CuV₂ (space group Fmmm), on the lattice of V2Pd by DFT-HSE06 -> computed Eg 0.0 eV
SeZr₂ (space group Cmcm) by DFT-HSE06 -> computed Eg 0.0 eV
BeN₂Sr₂ (space group I4/mmm), on the lattice of Ca2BeN2 by DFT-PBEsol -> computed Eg 0.9 eV
CdHg₂S₃TeZn (space group Amm2), +4.5% shear strain between [010] and [001] by r2SCAN+D3(BJ) -> computed Eg 0.4 eV
AlPSSi (space group P3m1) by DFT (LDA) -> computed Eg 0.9 eV
LiSr2PO (space group P4/mmm), on the lattice of LiSr2AsO by B1WC -> computed Eg 0.9 eV
BeHg₄S₄Se (space group R3m) by DFT-HSE06 -> computed Eg 0.4 eV
CaZrO3 (space group R-3c) by DFT (LDA) -> computed Eg 3.8 eV